Relaxed structures from a DFT study of the reaction C=C + HBr → C(Br)-CH of one molecule with one C=C bond in hydrogenated amorphous carbon (a-C:H) with 36% H (modelled as C96H54)

They can include metastable forms, forms that only their symmetry keeps from distorting, and reference structures, such as a clean host or a free molecule. Many lattices were held, and may come from another functional. Learned potentials proposed many of the starting structures, and made any amorphous part.

A cell of the film after the reaction (1 Br, 96 C and 55 H atoms), relaxed in r2SCAN+rVV10:
152
Lattice="10.7473 0.3536 -0.4012 0.3643 10.5451 0.0131 -0.4098 0.0125 10.3852" pbc="T T T"
C 9.978 5.8 -0.057
H 1.176 2.815 -0.003
H 3.527 2.101 0.231
C 6.386 5.509 0.236
C 7.706 5.817 0.238
C 3.378 7.947 0.196
C 0.418 7.992 0.197
C 9.772 10.341 0.174
H 5.834 2.437 0.312
C 8.07 8.337 0.371
H 1.219 4.955 0.468
H 10.545 1.598 0.578
H 3.772 3.777 0.68
H 2.558 6.103 0.825
C 5.444 6.612 0.82
C 10.292 8.074 0.754
C 6.665 8.774 0.794
C 9.717 1.032 1.024
H 8.841 1.697 0.983
C 8.26 6.942 1.03
C 9.256 9.119 0.991
C 9.776 6.724 1.128
H 3.311 8.232 1.251
H 6.714 9.735 1.322
H 4.623 6.134 1.365
C 6.181 7.634 1.756
H 4.196 1.336 2.199
C 7.498 7.11 2.285
C 8.88 9.332 2.432
C 9.999 0.796 2.527
C 10.298 6.286 2.477
H 1.64 1.841 2.57
H 3.524 3.702 2.721
H 0.356 5.202 2.814
H 4.86 9.081 2.778
H 7.397 6.19 2.873
H 9.819 1.765 3.01
C 5.515 8.232 3.012
H 5.827 2.83 3.139
C 9.332 10.383 3.138
C 1.765 0.944 3.19
H 10.581 3.853 3.229
C 8.023 8.24 3.157
C 0.709 0.122 3.333
C 4.373 1.24 3.278
H 4.458 5.802 3.343
H 5.1 0.43 3.408
H 8.032 3.796 3.483
H 7.782 2.011 3.559
H 4.905 7.517 3.572
C 3.943 3.675 3.735
C 9.989 6.703 3.737
C 4.991 2.548 3.792
C 6.721 8.664 3.83
C 3.048 0.901 4.016
C 4.655 4.961 3.996
H 1.202 9.777 3.968
H 1.857 3.349 4.124
C 10.071 3.923 4.18
C 9.043 7.76 4.157
C 8.725 3.914 4.307
C 7.681 1.375 4.422
C 8.637 10.724 4.412
H 3.484 10.439 4.472
C 2.776 3.333 4.721
C 10.68 6.146 4.91
C 5.566 5.03 4.968
C 6.804 9.201 5.04
H 6.156 5.933 5.131
C 2.932 1.892 5.233
C 5.451 2.47 5.257
H 2.252 5.29 5.279
C 9.185 8.501 5.284
H 0.809 1.475 5.366
C 10.644 4.628 5.389
C 6.748 1.658 5.526
C 8.193 9.648 5.481
C 8.343 4.201 5.679
H 5.941 9.377 5.681
H 6.368 0.685 5.774
C 2.474 4.367 5.825
H 0.438 8.823 5.801
C 5.732 3.875 5.904
C 1.681 1.504 6.026
C 10.54 8.471 5.962
C 4.27 1.83 6.067
C 0.285 6.694 6.241
H 4.46 0.763 6.258
H 10.09 10.79 6.313
C 9.465 4.563 6.35
H 1.804 0.495 6.455
C 7.162 3.786 6.524
C 1.205 3.956 6.58
H 3.652 5.849 6.743
C 7.373 2.262 6.885
C 3.45 4.805 6.968
C 8.199 10.084 7.023
C 1.495 2.497 7.127
H 5.39 6.602 7.067
C 4.753 4.034 7.159
C 8.861 1.823 7.323
H 7.399 5.738 7.258
C 9.53 10.853 7.255
C 4.235 2.575 7.436
C 0.761 6.275 7.488
Br 3.474 8.35 7.473
C 10.72 8.761 7.467
H 8.281 9.107 7.511
C 9.827 2.708 7.659
C 7.154 4.755 7.685
C 9.62 4.238 7.822
C 1.167 4.908 7.807
C 7.059 10.751 7.803
C 6.471 1.536 7.919
C 2.803 2.438 7.973
C 5.385 6.34 8.125
C 5.685 4.822 8.216
C 10.362 9.877 8.16
C 0.529 2.092 8.294
C 2.598 4.807 8.323
H 6.408 10.073 8.332
H 2.772 1.409 8.372
C 0.553 7.217 8.431
H 6.248 6.868 8.543
H 0.731 1.045 8.551
C 5.144 2.001 8.566
C 8.305 4.419 8.646
C 4.142 6.893 8.806
H 4.696 1.055 8.903
C 0.214 4.386 8.904
H 8.116 3.409 9.035
C 2.513 3.405 9.073
H 5.801 8.794 9.08
C 0.989 3.124 9.349
C 3.091 5.901 9.265
C 5.725 4.296 9.669
H 7.799 8.307 9.668
C 10.571 9.819 9.686
H 6.699 3.84 9.776
C 8.413 5.305 9.846
C 4.945 2.969 9.853
H 3.735 5.333 9.937
C 0.727 6.886 9.856
H 8.565 10.651 9.868
H 2.606 8.801 9.983
C 5.274 8.833 10.03
H 4.669 9.746 10.022
C 0.13 5.385 10.096
C 4.383 7.618 10.13
C 3.454 3.086 10.224
C 2.19 6.69 10.276
H 0.706 10.082 10.335

A cell of the film with the gas or its products, at a minimum along the reaction's path (1 Br, 96 C and 55 H atoms), relaxed in r2SCAN+rVV10:
152
Lattice="10.2548 -0.0977 -0.2893 -0.0942 10.4037 0.2877 -0.2813 0.2827 10.4784" pbc="T T T"
C 7.507 5.337 -0.039
C 7.94 1.717 0.381
C 5.543 1.965 0.38
C 8.106 3.038 0.379
C 4.854 5.129 0.529
H 2.421 9.122 0.456
H 1.962 6.762 0.648
C 6.391 10.147 0.552
H 4.334 9.35 0.669
H 10.127 0.42 0.797
C 3.098 1.224 0.778
H 0.816 4.383 0.838
C 4.539 0.998 1.086
H 4.552 5.968 1.154
C 5.031 9.96 1.247
H 7.382 7.704 1.34
H 8.123 9.323 1.326
C 7.731 5.13 1.44
C 0.493 3.619 1.539
C 8.253 0.931 1.645
C 4.848 4.01 1.579
C 2.492 2.028 1.652
C 8.168 3.714 1.707
H 4.974 7.308 1.702
C 7.413 10.056 1.668
C 9.742 0.5 1.825
C 1.132 2.47 1.793
C 5.718 2.769 1.756
H 9.511 8.784 1.834
H 1.347 8.701 2.044
C 9.63 3.738 2.255
C 3.744 3.923 2.336
C 4.739 1.741 2.441
H 2.977 4.694 2.386
C 7.084 7.407 2.35
C 7.415 5.934 2.468
C 5.55 7.696 2.548
C 7.051 2.962 2.583
C 5.346 9.233 2.602
H 9.775 4.727 2.7
H 3.032 7.626 2.701
C 9.84 9.431 2.653
C 0.378 1.643 2.804
C 3.442 2.518 2.782
H 1.657 10.139 2.928
C 7.675 1.606 2.975
C 1.084 9.204 2.98
C 6.762 9.668 2.96
C 9.97 2.649 3.294
C 7.57 8.454 3.446
H 3.429 9.903 3.416
H 1.062 1.126 3.478
C 6.702 0.518 3.623
C 5.118 0.839 3.611
C 4.472 9.826 3.706
H 1.288 4.159 3.834
C 7.15 5.307 3.821
C 5.167 6.945 3.797
C 2.839 7.755 3.767
C 9.019 8.835 3.833
C 8.756 2.084 3.972
C 6.914 3.743 3.953
H 9.526 7.867 3.961
C 1.727 8.438 4.086
C 3.098 2.264 4.248
C 5.828 5.873 4.252
H 7.154 8.037 4.362
H 9.127 1.223 4.508
C 0.832 3.43 4.51
C 4.069 7.507 4.633
C 8.364 5.502 4.717
C 5.65 3.669 4.786
H 8.835 6.472 4.832
C 4.283 1.488 4.875
C 8.089 3.147 4.856
C 2.009 2.58 4.999
C 4.635 8.984 4.98
C 8.966 4.358 5.061
C 5.151 4.899 5.074
C 6.828 10.259 5.25
C 9.191 9.497 5.259
C 5.329 2.417 5.466
C 1.333 8.58 5.523
C 0.162 4.259 5.645
C 6.01 9.226 5.551
H 0.674 5.222 5.736
C 3.627 0.478 5.784
H 0.956 7.566 5.758
C 3.721 6.677 5.864
C 4.129 5.389 5.957
C 0.164 9.404 6.08
C 8.06 10.228 6.129
H 9.615 1.452 6.206
C 3.868 9.453 6.19
C 6.28 1.985 6.302
C 7.692 2.482 6.284
C 1.948 2.069 6.448
C 2.558 0.718 6.539
C 8.6 1.202 6.501
C 2.533 8.749 6.531
H 0.292 3.757 6.603
H 0.929 2.062 6.827
H 3.77 4.756 6.771
H 6.113 1.107 6.905
C 6.177 8.719 6.946
C 2.898 7.318 6.982
H 6.209 7.619 7.016
H 2.488 2.783 7.098
H 1.987 6.729 7.115
H 8.734 7.663 7.243
C 7.515 9.395 7.381
C 8.022 3.341 7.496
C 4.827 9.325 7.477
C 0.515 9.598 7.485
H 8.658 1.053 7.583
C 2 9.814 7.552
H 9.09 3.418 7.697
H 5.057 10.35 7.774
C 8.601 8.489 7.956
H 4.603 6.753 8.142
H 7.257 10.136 8.146
H 6.12 3.724 8.299
C 3.688 7.309 8.328
C 7.2 3.823 8.437
Br 0.051 5.757 8.481
C -0.272 9.189 8.496
C 4.039 8.748 8.638
H 8.237 8.039 8.888
C 2.73 9.578 8.891
H 6.35 1.527 9.118
H 5.599 5.58 9.116
H 3.609 4.668 9.16
H 1.131 6.527 9.177
H 3.055 10.556 9.263
C 3.009 6.709 9.526
H 4.648 8.769 9.547
H 8.805 4.509 9.577
C 7.738 4.319 9.758
C 0.316 9.217 9.882
C 3.36 5.321 10.008
H 7.808 6.46 10.039
C 1.849 8.926 9.988
H 4.809 2.906 10.108
C 5.759 5.915 10.143
H 5.645 7.007 10.109
C 6.402 1.437 10.206
C 2.145 7.474 10.231
H 6.306 9.658 10.275
H 0.133 10.21 10.319
H 2.319 1.155 10.358
H 2.503 4.883 10.525
H -0.216 8.503 10.527

A cell of the film after the reaction (1 Br, 96 C and 55 H atoms), relaxed in r2SCAN+rVV10:
152
Lattice="10.2548 -0.0977 -0.2893 -0.0942 10.4037 0.2877 -0.2813 0.2827 10.4784" pbc="T T T"
C 7.498 5.363 -0.045
H 2.826 4.429 0.108
C 7.929 1.756 0.374
C 5.541 1.997 0.382
C 8.136 3.073 0.364
H 2.272 9.273 0.404
C 4.827 5.14 0.504
C 6.38 10.177 0.536
H 3.501 7.449 0.56
H 4.316 9.396 0.64
H 1.881 6.816 0.729
H 10.12 0.463 0.776
C 3.097 1.266 0.768
H 0.829 4.43 0.878
C 4.535 1.03 1.082
H 4.534 5.983 1.125
C 5.019 9.989 1.229
H 7.383 7.717 1.325
H 8.106 9.351 1.309
C 7.723 5.148 1.433
C 8.241 0.959 1.638
C 0.499 3.658 1.566
C 4.843 4.037 1.584
C 2.49 2.058 1.655
C 8.173 3.735 1.705
H 4.994 7.311 1.679
C 7.399 10.085 1.654
C 9.733 0.53 1.806
C 1.13 2.501 1.804
C 5.717 2.794 1.759
H 9.485 8.819 1.798
H 1.297 8.67 1.999
C 9.628 3.764 2.273
C 3.744 3.946 2.349
C 7.083 7.426 2.337
C 4.736 1.763 2.444
H 2.972 4.713 2.398
C 7.413 5.951 2.464
C 5.55 7.711 2.528
C 7.051 2.98 2.582
C 5.333 9.25 2.583
C 9.825 9.457 2.618
H 9.764 4.749 2.728
H 3.007 7.625 2.664
C 0.372 1.663 2.803
C 3.44 2.537 2.791
H 1.648 10.141 2.817
C 1.066 9.214 2.919
C 6.749 9.688 2.945
C 7.67 1.621 2.977
C 9.965 2.665 3.305
C 7.563 8.475 3.425
H 3.415 9.929 3.395
H 1.053 1.132 3.468
C 6.689 0.527 3.622
C 5.11 0.851 3.609
C 2.82 7.773 3.726
C 4.455 9.842 3.69
C 7.148 5.322 3.818
C 5.157 6.955 3.771
C 9.009 8.86 3.803
H 1.284 4.173 3.86
H 9.518 7.892 3.931
C 8.751 2.096 3.98
C 6.913 3.755 3.953
C 1.717 8.476 4.037
C 5.818 5.885 4.235
C 3.09 2.269 4.257
H 7.152 8.056 4.343
H 9.12 1.237 4.521
C 0.826 3.441 4.532
C 4.049 7.515 4.592
C 8.359 5.513 4.719
C 5.646 3.677 4.778
H 8.839 6.481 4.823
C 4.276 1.49 4.882
C 8.082 3.155 4.863
C 2.002 2.581 5.011
C 5.137 4.906 5.05
C 4.609 8.986 4.958
C 8.955 4.369 5.075
C 9.172 9.521 5.227
C 6.801 10.25 5.246
C 5.322 2.426 5.467
C 1.311 8.631 5.468
C 5.978 9.217 5.534
C 0.151 4.274 5.671
H 0.908 7.622 5.681
C 3.631 0.474 5.803
H 0.658 5.24 5.76
C 3.688 6.677 5.805
C 4.096 5.391 5.91
C 0.149 9.445 6.04
C 8.031 10.205 6.12
C 3.847 9.436 6.18
H 9.589 1.409 6.262
C 6.262 1.999 6.317
C 7.682 2.485 6.292
C 8.558 1.18 6.518
C 1.935 2.058 6.457
C 2.499 8.751 6.486
C 2.555 0.71 6.552
H 0.283 3.776 6.632
H 3.719 4.755 6.712
H 0.91 2.042 6.821
H 6.084 1.114 6.915
H 1.89 6.731 6.929
C 2.819 7.3 6.889
H 6.189 7.547 6.919
C 6.151 8.649 6.904
H 2.458 2.775 7.117
H 8.758 7.58 7.068
C 7.508 9.3 7.342
C 8.04 3.365 7.484
C 4.784 9.21 7.478
C 0.493 9.582 7.457
C 1.976 9.793 7.539
H 8.57 1.024 7.601
H 9.112 3.486 7.651
C 8.607 8.356 7.837
H 5.022 10.215 7.842
H 4.366 6.555 8.136
H 7.28 9.997 8.158
H 6.155 3.713 8.331
C 3.486 7.18 8.272
C 7.233 3.848 8.436
C -0.287 9.073 8.427
C 3.947 8.598 8.62
H 8.251 7.836 8.735
Br 0.862 5.774 8.779
C 2.695 9.511 8.88
H 6.342 1.566 9.109
H 5.587 5.541 9.093
H 3.587 4.583 9.182
H 3.089 10.47 9.237
C 2.672 6.519 9.43
H 8.85 4.595 9.543
H 4.557 8.585 9.529
C 7.786 4.369 9.739
C 0.251 9.003 9.826
C 3.317 5.235 10.024
H 5.618 6.995 10.04
C 1.795 8.92 10.014
H 4.81 2.942 10.112
C 5.737 5.907 10.112
H 7.774 6.513 10.059
C 6.396 1.47 10.196
H 2.329 1.217 10.333
H -0.207 8.149 10.344
H 6.291 9.689 10.256
H -0.109 9.896 10.366
C 2.294 7.539 10.481

A cell of the film with the gas or its products, at a minimum along the reaction's path (1 Br, 96 C and 55 H atoms), relaxed in r2SCAN+rVV10:
152
Lattice="10.3163 0.1272 0.0438 0.1271 10.4999 -0.0639 0.0438 -0.0637 10.2282" pbc="T T T"
C 4.503 6.57 -0.001
C 3.828 0.283 0.064
C 6.407 8.483 0.063
C 8.266 10.008 0.111
C 5.066 4.071 0.221
C 9.732 10.345 0.212
H 9.684 0.921 0.411
H 6.441 1.598 0.517
H 3.928 7.372 0.467
C 1.017 8.355 0.717
C 2.317 9.154 0.828
H 3.858 2.534 0.932
H 8.862 2.897 0.88
C 4.517 5.387 0.947
C 4.786 0.333 1.008
C 8.856 6.725 1.017
C 4.843 2.894 1.244
C 7.834 5.55 1.185
C 5.656 1.572 1.271
C 3.017 5.183 1.278
C 10.218 6.279 1.384
C 6.584 6.407 1.406
C 1.01 6.926 1.368
C 10.261 9.538 1.434
H 0.305 1.698 1.483
C 6.53 8.972 1.537
H 7.283 2.994 1.616
C 7.821 9.908 1.571
H 0.319 4.051 1.669
C 8.346 3.06 1.833
C 5.19 9.639 1.788
C 5.383 5.805 2.05
C 2.218 6.351 2.055
C 8.957 9.032 2.137
C 10.072 5.004 2.173
H 2.921 7.159 2.242
C 8.477 7.627 2.171
C 6.965 7.655 2.233
C 2.771 9.508 2.181
H 2.365 3.246 2.291
C 8.517 4.554 2.268
C 3.083 4.068 2.419
H 4.885 6.699 2.411
C 10.279 1.461 2.501
C 4.163 9.112 2.47
C 7.623 0.653 2.604
C 6.289 1.322 2.602
C 4.494 3.504 2.621
C 0.503 10.351 2.579
C 8.741 1.841 2.754
C 1.909 10.081 3.023
H 8.855 7.155 3.079
H 4.343 8.275 3.139
H 0.54 1.915 3.176
C 5.304 4.794 3.204
H 9.023 9.264 3.195
H 6.604 7.576 3.269
C 0.377 5.189 3.497
C 1.79 5.785 3.458
H 10.269 10.193 3.529
H 7.712 0.149 3.57
C 5.624 1.598 3.742
C 4.463 2.485 3.735
C 8.022 4.67 3.757
C 2.865 4.776 3.777
H 4.08 6.51 3.821
H 10.074 6.125 3.94
H 8.212 5.697 4.047
C 4.223 5.469 4.113
H 6.443 3.343 4.205
C 6.501 4.42 4.164
H 1.807 6.617 4.167
C 8.693 2.217 4.282
C 0.152 3.996 4.345
H 3.242 0.081 4.538
C 2.323 10.263 4.466
C 8.999 3.74 4.582
H 9.527 1.647 4.719
C 3.584 2.617 4.749
C 1.148 3.312 4.908
C 2.578 3.735 4.851
H 6.356 0.079 5.012
H 1.607 0.559 5.003
C 6.243 1.163 5.048
H 4.206 8.386 5.172
H 8.929 8.701 5.182
C 7.527 1.919 5.266
C 2.192 8.997 5.263
H 9.153 6.539 5.369
H 0.934 2.434 5.516
C 4.782 5.5 5.505
H 7.322 9.381 5.486
H 3.622 1.94 5.601
C 5.991 4.896 5.59
C 3.212 8.163 5.564
H 1.196 8.751 5.642
H 2.78 4.208 5.832
H 5.588 1.381 5.897
C 8.131 8.799 5.927
C 8.294 6.388 6.012
C 8.735 3.801 6.094
C 7.692 2.718 6.321
H 1.067 5.45 6.446
C 7.632 7.469 6.392
C 3.128 7.079 6.529
H 9.661 3.542 6.614
C 4.04 6.051 6.638
C 8.179 5.107 6.739
C 6.656 4.705 6.967
C 0.952 6.201 7.224
C 8.585 9.414 7.247
H 8.631 10.511 7.223
H 5.744 7.981 7.303
C 6.842 3.247 7.359
C 1.956 7.139 7.44
H 9.573 9.021 7.501
C 6.752 7.681 7.622
H 4.047 4.264 7.779
C 4.311 5.326 7.944
H 2.62 9.978 7.944
C 8.944 5.445 8.035
C 10.113 6.397 8.032
H 0.321 1.018 8.128
C 5.906 5.273 8.229
C 7.494 8.927 8.223
H 3.855 8.797 8.261
H 6.766 9.748 8.278
H 9.352 4.502 8.422
Br 1.116 2.155 8.476
C 1.858 8.062 8.502
C 2.875 9.148 8.626
C 6.681 3.013 8.665
C 6.626 6.527 8.69
H 6.994 2.075 9.113
C 8.002 6.033 9.089
C 10.04 7.29 9.102
C 3.643 5.768 9.236
C 0.831 7.929 9.45
C 6.316 4.241 9.477
H 1.952 4.437 9.52
H 10.336 10.051 9.531
H 3.774 1.058 9.594
H 4.368 3.738 9.704
C 7.854 8.611 9.67
C 8.722 7.234 9.813
H 5.773 9.083 9.754
H 7.646 0.228 9.852
H 8.454 4.1 9.897
C 7.692 4.861 10.038
C 2.709 5.076 9.968
C 3.04 9.634 10.018
C 6.025 6.964 10.124

A cell of the film with the gas or its products, at a minimum along the reaction's path (1 Br, 96 C and 55 H atoms), relaxed in r2SCAN+rVV10:
152
Lattice="10.3163 0.1272 0.0438 0.1271 10.4999 -0.0639 0.0438 -0.0637 10.2282" pbc="T T T"
C 4.509 6.603 0.034
C 3.817 0.296 0.091
C 6.414 8.503 0.08
C 8.278 10.029 0.118
C 5.055 4.093 0.236
C 9.746 10.366 0.218
H 9.702 0.942 0.405
H 6.443 1.616 0.534
H 3.947 7.407 0.512
C 1.017 8.368 0.742
H 3.854 2.551 0.944
H 8.884 2.922 0.906
C 2.324 9.154 0.864
C 4.784 0.355 1.025
C 4.518 5.41 0.968
C 8.856 6.742 1.035
C 7.832 5.566 1.208
C 5.654 1.597 1.284
C 4.838 2.913 1.257
C 3.019 5.204 1.289
C 10.214 6.292 1.402
C 6.587 6.428 1.429
C 1.005 6.941 1.385
C 10.268 9.56 1.446
H 0.301 1.714 1.493
H 7.292 3.01 1.612
C 6.537 8.994 1.55
C 7.825 9.931 1.578
H 0.307 4.064 1.679
C 8.35 3.079 1.849
C 5.2 9.665 1.804
C 5.388 5.82 2.073
C 2.214 6.366 2.066
C 8.962 9.057 2.148
C 10.068 5.018 2.189
C 8.481 7.651 2.188
C 2.777 9.524 2.218
H 2.362 3.262 2.293
C 8.512 4.571 2.29
H 2.913 7.179 2.253
C 6.969 7.679 2.251
C 3.078 4.085 2.428
H 4.894 6.715 2.436
C 10.28 1.481 2.514
C 4.179 9.137 2.494
C 7.618 0.674 2.617
C 6.287 1.351 2.615
C 4.487 3.519 2.636
C 0.51 10.373 2.592
C 8.742 1.862 2.774
H 8.861 7.181 3.097
H 4.383 8.281 3.131
C 1.919 10.113 3.053
H 0.535 1.936 3.194
C 5.301 4.809 3.227
H 9.026 9.292 3.206
H 6.61 7.606 3.289
C 0.37 5.201 3.51
C 1.783 5.798 3.464
H 10.276 10.214 3.542
H 7.704 0.169 3.582
C 5.621 1.635 3.764
C 4.458 2.512 3.759
C 8.025 4.686 3.784
C 2.853 4.787 3.786
H 4.081 6.511 3.816
H 10.07 6.141 3.953
C 4.207 5.479 4.121
H 8.216 5.714 4.077
C 6.495 4.468 4.2
H 1.798 6.623 4.18
C 8.692 2.231 4.301
H 6.448 3.377 4.281
C 0.147 4.012 4.365
C 2.264 10.318 4.502
H 3.201 0.062 4.646
C 8.998 3.755 4.609
H 9.525 1.666 4.747
C 3.584 2.651 4.784
C 1.139 3.325 4.934
C 2.563 3.755 4.864
H 3.954 8.203 4.915
H 1.124 8.516 4.937
H 6.352 0.099 5.009
H 1.588 0.668 4.98
C 6.235 1.183 5.061
H 8.845 8.714 5.157
C 7.522 1.936 5.279
H 9.137 6.556 5.394
C 1.966 9.084 5.378
C 4.734 5.498 5.527
H 7.248 9.384 5.529
H 3.61 1.983 5.641
H 0.936 2.482 5.591
C 5.985 4.911 5.618
C 3.094 8.114 5.572
H 5.581 1.389 5.913
H 2.745 4.229 5.853
C 8.077 8.802 5.932
C 8.275 6.391 6.03
C 8.735 3.806 6.121
C 7.685 2.731 6.339
C 7.594 7.469 6.404
H 1.576 9.401 6.351
H 1.039 5.445 6.466
C 3.077 7.136 6.518
C 4.065 6.069 6.643
H 9.651 3.523 6.654
C 8.179 5.112 6.762
C 6.652 4.721 6.988
C 0.931 6.205 7.235
C 8.578 9.403 7.242
H 8.671 10.494 7.232
H 5.724 7.984 7.348
C 6.829 3.253 7.374
C 1.925 7.146 7.454
H 9.56 8.984 7.471
C 6.741 7.683 7.65
H 4.03 4.341 7.798
C 4.329 5.393 7.972
H 2.59 10.014 8.032
C 8.943 5.45 8.061
C 10.103 6.405 8.053
C 7.495 8.934 8.233
Br 1.243 2.092 8.252
C 5.912 5.293 8.257
H 3.857 8.82 8.287
H 6.77 9.758 8.285
H 9.366 4.507 8.439
C 1.861 8.06 8.531
C 6.671 3.03 8.682
C 6.63 6.54 8.72
C 2.875 9.15 8.66
H 6.997 2.097 9.131
C 8.003 6.042 9.113
C 10.039 7.301 9.122
C 3.648 5.827 9.261
C 6.305 4.256 9.493
H 2.026 4.397 9.506
C 0.832 7.934 9.475
H 10.354 10.106 9.533
H 3.702 1.07 9.629
H 4.348 3.763 9.723
C 7.859 8.628 9.683
C 8.723 7.249 9.832
H 5.777 9.101 9.771
H 7.663 0.247 9.852
H 8.445 4.107 9.92
C 2.721 5.098 9.969
C 7.689 4.873 10.062
C 3.048 9.626 10.056
C 6.03 6.985 10.152

A cell of the film after the reaction (1 Br, 96 C and 55 H atoms), relaxed in r2SCAN+rVV10:
152
Lattice="10.3163 0.1272 0.0438 0.1271 10.4999 -0.0639 0.0438 -0.0637 10.2282" pbc="T T T"
C 4.485 6.604 0.027
C 3.785 0.342 0.133
C 6.378 8.526 0.096
C 8.232 10.052 0.135
C 5.058 4.107 0.247
C 9.701 10.379 0.212
H 9.667 0.955 0.4
H 6.424 1.629 0.542
H 3.91 7.407 0.496
C 0.993 8.402 0.779
H 8.801 2.948 0.904
C 2.286 9.209 0.919
H 3.852 2.577 0.965
C 4.504 5.42 0.972
C 4.759 0.386 1.058
C 8.837 6.767 1.059
C 7.818 5.593 1.223
C 5.645 1.613 1.303
C 4.838 2.934 1.274
C 3.005 5.209 1.302
C 10.199 6.321 1.427
C 6.565 6.449 1.435
C 0.99 6.969 1.419
C 10.223 9.583 1.447
H 0.263 1.761 1.467
C 6.496 9.016 1.57
C 7.796 9.954 1.597
H 7.243 3.058 1.677
H 0.298 4.088 1.684
C 5.156 9.692 1.833
C 8.311 3.115 1.868
C 5.369 5.839 2.075
C 2.207 6.383 2.081
C 10.059 5.039 2.201
C 8.45 7.671 2.205
C 8.926 9.073 2.157
H 2.365 3.273 2.327
C 8.502 4.601 2.304
H 2.916 7.19 2.258
C 6.937 7.698 2.265
C 2.725 9.571 2.284
C 3.079 4.098 2.45
H 4.868 6.733 2.434
C 10.252 1.525 2.49
C 4.136 9.177 2.534
C 7.615 0.703 2.628
C 6.285 1.367 2.631
C 0.44 10.408 2.566
C 4.492 3.539 2.652
C 8.725 1.902 2.773
H 8.828 7.209 3.119
C 1.812 10.123 3.094
H 0.532 1.97 3.158
C 5.301 4.829 3.232
H 4.357 8.33 3.175
H 8.996 9.302 3.216
H 6.576 7.618 3.301
C 0.376 5.215 3.52
C 1.787 5.811 3.48
H 10.167 10.283 3.498
H 7.713 0.202 3.594
C 5.634 1.645 3.776
C 4.466 2.521 3.77
C 8.022 4.721 3.796
C 2.863 4.806 3.806
H 4.098 6.527 3.812
H 10.072 6.15 3.966
C 4.221 5.497 4.137
H 8.209 5.749 4.083
C 6.499 4.471 4.2
H 1.784 6.632 4.199
C 8.7 2.276 4.305
H 6.441 3.395 4.253
C 0.158 4.034 4.379
H 3.306 7.813 4.526
C 9.007 3.791 4.618
C 1.945 10.34 4.567
H 9.534 1.697 4.73
C 3.588 2.648 4.784
H 2.765 0.321 4.862
C 2.583 3.769 4.886
H 6.449 0.157 5.023
H 1.03 0.528 4.954
C 1.152 3.356 4.958
H 0.994 8.432 5.009
C 6.284 1.231 5.072
C 7.546 1.991 5.288
H 8.977 8.731 5.253
H 9.171 6.577 5.408
C 1.8 9.062 5.417
C 4.771 5.552 5.529
C 3.049 8.186 5.509
H 7.369 9.419 5.503
H 3.642 1.975 5.638
H 0.939 2.489 5.582
C 5.985 4.955 5.622
Br 4.613 9.432 5.797
H 5.633 1.421 5.929
H 2.794 4.247 5.862
C 8.307 6.429 6.046
C 8.159 8.839 5.973
C 8.748 3.852 6.133
C 7.709 2.772 6.355
C 7.647 7.509 6.431
H 1.472 9.341 6.42
H 1.062 5.511 6.496
C 3.09 7.126 6.567
H 9.678 3.598 6.653
C 4.016 6.111 6.654
C 8.184 5.153 6.777
C 6.655 4.754 6.996
C 0.947 6.251 7.285
H 5.761 7.984 7.348
C 8.584 9.455 7.3
H 8.634 10.55 7.282
C 6.845 3.294 7.385
C 1.954 7.181 7.52
H 9.567 9.066 7.571
C 6.766 7.703 7.664
H 4.04 4.321 7.785
C 4.302 5.38 7.965
H 2.681 9.975 8.022
C 8.941 5.487 8.08
C 10.107 6.442 8.088
C 5.901 5.318 8.258
C 7.48 8.959 8.257
H 6.739 9.771 8.293
H 3.869 8.776 8.423
H 9.349 4.541 8.466
C 1.858 8.085 8.591
C 6.677 3.057 8.69
C 6.628 6.561 8.728
C 2.883 9.154 8.732
H 6.993 2.118 9.137
C 7.995 6.067 9.133
C 10.025 7.334 9.157
C 3.629 5.799 9.262
C 6.307 4.28 9.506
H 1.98 4.411 9.534
C 0.82 7.961 9.519
H 10.292 10.077 9.526
H 3.72 1.111 9.658
H 4.362 3.77 9.73
C 7.826 8.653 9.707
H 5.745 9.124 9.782
H 7.607 0.265 9.874
H 8.442 4.138 9.939
C 8.704 7.276 9.857
C 2.701 5.091 9.988
C 7.681 4.899 10.077
C 3.009 9.681 10.11
C 6.009 7.003 10.155
